Calculated properties

| compound | symmetry | method | result |
|---|---|---|---|
| LaThBeSi3 | C222_1 | r2SCAN | Drude plasma frequency calculated with r2SCAN 3.55 eV; electrical resistivity of a square nanowire 8 nm wide at 300 K (r2SCAN) 45.8 micro-ohm cm; phonon contribution to the resistivity at 77 K (Ziman formula, r2SCAN meta-GGA) 3.41 micro-ohm cm; phonon-limited (1/ρ)(dρ/dT) at T = 300 K 0.40 % per K; Drude momentum relaxation time at T = 300 K calculated with r²SCAN 12.5 fs; resistivity anisotropy ρ_max/ρ_min (r2SCAN) 1.58 |
| BaHg3 | P6_3/mmc | r2SCAN | Drude plasma frequency calculated with r2SCAN 4.15 eV; electrical resistivity of a square nanowire 8 nm wide at 300 K (r2SCAN) 58.0 micro-ohm cm; phonon contribution to the resistivity at 77 K (Ziman formula, r2SCAN meta-GGA) 17.07 micro-ohm cm; temperature coefficient of resistivity (TCR) due to electron-phonon scattering at 300 K, calculated with r2SCAN 0.34 % per K; Drude momentum relaxation time at T = 300 K calculated with r²SCAN 4.1 fs; ratio of the largest to the smallest principal resistivity 1.92 |
| Hf2S | P6_3/mmc | r2SCAN | Drude plasma frequency calculated with r2SCAN 2.99 eV; electrical resistivity of a square nanowire 8 nm wide at 300 K (r2SCAN) 64.8 micro-ohm cm; phonon contribution to the resistivity at 77 K (Ziman formula, r2SCAN meta-GGA) 7.37 micro-ohm cm; temperature coefficient of resistivity (TCR) due to electron-phonon scattering at 300 K, calculated with r2SCAN 0.36 % per K; Drude momentum relaxation time at T = 300 K calculated with r²SCAN 12.4 fs; ratio of the largest to the smallest principal resistivity 1.09 |
| LiAl5 | Cmmm | r2SCAN | Drude plasma frequency calculated with r2SCAN 9.44 eV; electrical resistivity of a square nanowire 8 nm wide at 300 K (r2SCAN) 12.9 micro-ohm cm; phonon contribution to the resistivity at 77 K (Ziman formula, r2SCAN meta-GGA) 0.53 micro-ohm cm; temperature coefficient of resistivity (TCR) due to electron-phonon scattering at 300 K, calculated with r2SCAN 0.396 % per K; Drude momentum relaxation time at T = 300 K calculated with r²SCAN 10.0 fs; ratio of the largest to the smallest principal resistivity 1.25 |
| CaW2Al4 | I4/mmm | r2SCAN | Drude plasma frequency calculated with r2SCAN 4.14 eV; electrical resistivity of a square nanowire 8 nm wide at 300 K (r2SCAN) 31.9 micro-ohm cm; phonon contribution to the resistivity at 77 K (Ziman formula, r2SCAN meta-GGA) 2.39 micro-ohm cm; phonon-limited (1/ρ)(dρ/dT) at T = 300 K 0.39 % per K; Drude momentum relaxation time at T = 300 K calculated with r²SCAN 14.8 fs; resistivity anisotropy ρ_max/ρ_min (r2SCAN) 1.6 |
| Lu2PtN2 | I4/mmm | r2SCAN | Drude plasma frequency calculated with r2SCAN 2.31 eV; phonon contribution to the resistivity at 77 K (Ziman formula, r2SCAN meta-GGA) 2.79 micro-ohm cm; temperature coefficient of resistivity (TCR) due to electron-phonon scattering at 300 K, calculated with r2SCAN 0.41 % per K; Drude momentum relaxation time at T = 300 K calculated with r²SCAN 49.7 fs; ratio of the largest to the smallest principal resistivity 3.61; electron-phonon resistivity at 300 K along the direction of highest conductivity 13.96 micro-ohm cm |
| ScRhH | Pmma | r2SCAN | Drude plasma frequency calculated with r2SCAN 5.45 eV; electrical resistivity of a square nanowire 8 nm wide at 300 K (r2SCAN) 19.3 micro-ohm cm; phonon contribution to the resistivity at 77 K (Ziman formula, r2SCAN meta-GGA) 1.65 micro-ohm cm; temperature coefficient of resistivity (TCR) due to electron-phonon scattering at 300 K, calculated with r2SCAN 0.415 % per K; Drude momentum relaxation time at T = 300 K calculated with r²SCAN 15.0 fs; ratio of the largest to the smallest principal resistivity 1.56 |
| shandite Rh3Tl2S2 | - | r2SCAN | Drude plasma frequency calculated with r2SCAN 2.98 eV; electrical resistivity of a square nanowire 8 nm wide at 300 K (r2SCAN) 92.9 micro-ohm cm; phonon contribution to the resistivity at 77 K (Ziman formula, r2SCAN meta-GGA) 17.75 micro-ohm cm; temperature coefficient of resistivity (TCR) due to electron-phonon scattering at 300 K, calculated with r2SCAN 0.35 % per K; Drude relaxation time at 300 K 6.0 fs; resistivity anisotropy ρ_max/ρ_min (r2SCAN) 1.36 |
| LiCa2NiN2 | Pmmm | r2SCAN | Drude plasma frequency calculated with r2SCAN 3.32 eV; electrical resistivity of a square nanowire 8 nm wide at 300 K (r2SCAN) 3.2 micro-ohm cm; phonon contribution to the resistivity at 77 K (Ziman formula, r2SCAN meta-GGA) 0.22 micro-ohm cm; phonon-limited (1/ρ)(dρ/dT) at T = 300 K 0.47 % per K; Drude momentum relaxation time at T = 300 K calculated with r²SCAN 134.5 fs; resistivity anisotropy ρ_max/ρ_min (r2SCAN) 179.66 |
| CsCl-type ThSe | - | r2SCAN | Drude plasma frequency calculated with r2SCAN 4.88 eV; electrical resistivity of a square nanowire 8 nm wide at 300 K (r2SCAN) 11.2 micro-ohm cm; phonon contribution to the resistivity at 77 K (Ziman formula, r2SCAN meta-GGA) 1.03 micro-ohm cm; temperature coefficient of resistivity (TCR) due to electron-phonon scattering at 300 K, calculated with r2SCAN 0.35 % per K; Drude momentum relaxation time at T = 300 K calculated with r²SCAN 35.7 fs; resistivity anisotropy ρ_max/ρ_min (r2SCAN) 1 |
| LaNiAsH | P4/nmm | r2SCAN | Drude plasma frequency calculated with r2SCAN 3.40 eV; electrical resistivity of a square nanowire 8 nm wide at 300 K (r2SCAN) 119.5 micro-ohm cm; phonon contribution to the resistivity at 77 K (Ziman formula, r2SCAN meta-GGA) 25.04 micro-ohm cm; phonon-limited (1/ρ)(dρ/dT) at T = 300 K 0.35 % per K; Drude momentum relaxation time at T = 300 K calculated with r²SCAN 3.6 fs; resistivity anisotropy ρ_max/ρ_min (r2SCAN) 1.26 |
| OsRhAl2 | I4/mmm | r2SCAN | Drude plasma frequency calculated with r2SCAN 6.57 eV; electrical resistivity of a square nanowire 8 nm wide at 300 K (r2SCAN) 13.0 micro-ohm cm; phonon contribution to the resistivity at 77 K (Ziman formula, r2SCAN meta-GGA) 0.48 micro-ohm cm; temperature coefficient of resistivity (TCR) due to electron-phonon scattering at 300 K, calculated with r2SCAN 0.38 % per K; Drude momentum relaxation time at T = 300 K calculated with r²SCAN 30.7 fs; resistivity anisotropy ρ_max/ρ_min (r2SCAN) 1.12 |
| Li2Si | R-3m | r2SCAN | Drude plasma frequency calculated with r2SCAN 4.15 eV; electrical resistivity of a square nanowire 8 nm wide at 300 K (r2SCAN) 30.5 micro-ohm cm; phonon contribution to the resistivity at 77 K (Ziman formula, r2SCAN meta-GGA) 2.05 micro-ohm cm; temperature coefficient of resistivity (TCR) due to electron-phonon scattering at 300 K, calculated with r2SCAN 0.39 % per K; Drude momentum relaxation time at T = 300 K calculated with r²SCAN 15.9 fs; resistivity anisotropy ρ_max/ρ_min (r2SCAN) 3.67 |
| LaNi4Ga | P-6m2 | r2SCAN | Drude plasma frequency calculated with r2SCAN 3.68 eV; electrical resistivity of a square nanowire 8 nm wide at 300 K (r2SCAN) 23.1 micro-ohm cm; phonon contribution to the resistivity at 77 K (Ziman formula, r2SCAN meta-GGA) 4.80 micro-ohm cm; temperature coefficient of resistivity (TCR) due to electron-phonon scattering at 300 K, calculated with r2SCAN 0.36 % per K; Drude momentum relaxation time at T = 300 K calculated with r²SCAN 13.4 fs; ratio of the largest to the smallest principal resistivity 2.65 |
| MgAl2Si2 | P-3m1 | r2SCAN | Drude plasma frequency calculated with r2SCAN 1.84 eV; phonon contribution to the resistivity at 77 K (Ziman formula, r2SCAN meta-GGA) 9.87 micro-ohm cm; phonon-limited (1/ρ)(dρ/dT) at T = 300 K 0.38 % per K; Drude momentum relaxation time at T = 300 K calculated with r²SCAN 20.2 fs; resistivity anisotropy ρ_max/ρ_min (r2SCAN) 1.32; minimum over directions of the r2SCAN phonon-limited resistivity ρ at 300 K 59.49 micro-ohm cm |
| Ca2Pt2Be | Immm | r2SCAN | Drude plasma frequency calculated with r2SCAN 5.26 eV; electrical resistivity of a square nanowire 8 nm wide at 300 K (r2SCAN) 13.7 micro-ohm cm; phonon contribution to the resistivity at 77 K (Ziman formula, r2SCAN meta-GGA) 1.59 micro-ohm cm; temperature coefficient of resistivity (TCR) due to electron-phonon scattering at 300 K, calculated with r2SCAN 0.38 % per K; Drude relaxation time at 300 K 17.1 fs; resistivity anisotropy ρ_max/ρ_min (r2SCAN) 2.51 |